Calculated properties

Q: What does PBE+D3(BJ) give for InGa3Se2S2 in P3m1?
A: The calculated max. energy gap near E<sub>F</sub> is 0.843 eV and the calculated energy separation between the highest filled and lowest empty states is 0.843 eV.

Q: What does GGA-PBEsol give for a (111) slab of RhAl<sub>3</sub> intermetallic in #221 (8.9 Å thick)?
A: The mean nearest-neighbour distance is 2.627 Å, the slab thickness between the outermost nuclei is 6.884 Å and the shortest nearest-neighbor distance is 2.581 Å.

Task: estimate the PBE0@PBE result for an As dopant on a S site (AsS) in BaSeS in #9 (site fraction 1/8).
Answer: calculated max. energy gap near E<sub>F</sub> 1.656 eV, calculated energy separation between the highest filled and lowest empty states 1.656 eV, total spin moment per cell 1 μ_B and maximum atom-resolved spin moment 0.200 μ_B

Q: What does rev-vdW-DF2 give for an Al dopant on a Mo site (AlMo) in molybdenum niobium telluride MoNbTe<sub>4</sub> in #187 (site fraction 1/4)?
A: The a-axis length is 3.656 Å, the c lattice constant is 13.66 Å, the mean distance between the dopant and its 6 nearest neighbours is 2.803 Å and the lattice volume change on a per-atom basis is 1.815 %.